DFT results

monoclinic TiTa2W2Cr (C2/m), +2.4% uniaxial strain parallel to [100]
functional: PBEsol
density of states within about 0.2 eV of the Fermi level: 0.441 states/eV per atom
energy relative to the unstrained cell: 7.544 meV/atom
uniaxial stress, positive in tension: 6.309 GPa

orthorhombic Pd3Ru2PtSi3 (Amm2), (001)-plane biaxial strain: +2%
functional: LAK
density of states within about 0.2 eV of the Fermi level: 0.490 states/eV per atom